First-principles data

Task: estimate the PBE+D3 result for AlInN2 (P3m1, #156) (under +3.6% shear between [1-100] and [0001]).
Answer: harmonic average of the effective mass of holes over crystal directions 0.497 m₀

Q: What does MACE-MPA-0 (machine-learned potential) give for AlGa3N4 (Cm, #8)?
A: The atomic volume is 11 Å³/atom.